Calculated properties

When TaW4N5 (No. 38) is calculated with r2SCAN+SOC, the DOS near E_F (about ±0.2 eV) is 0.465 states/eV per atom.
When Na4BaSb2 (R-3m) is calculated with PBEsol+D3(BJ), the atomic volume is 29 Å³ per atom.
We ran SevenNet-l3i5 (machine-learned potential) on Rb5NaS2Te (No. 123) and found that its elastic modulus C44 is 2.74 GPa, its maximum phonon frequency at Γ (simulation cell) is 329.6 cm-1, its isotropic Poisson ratio (VRH) is 0.350, its longitudinal wave speed c_L in a polycrystal is 2.958 km s⁻¹, its v_t (polycrystal) is 1.421 km s⁻¹ and its Debye temperature (elastic) is 129.1 K.
When Cu2AgAl3 (P4/mmm) is calculated with r2SCAN+rVV10, the DOS near E_F (about ±0.2 eV) is 0.312 states/eV per atom, the direction-averaged ω_p is 7.383 eV, the in-plane Drude plasma frequency is 7.393 eV, the orientation-averaged ρλ product is 9.304 10⁻¹⁶ Ω m² and the resistivity–mean free path product in the basal plane is 9.160 10⁻¹⁶ Ω m².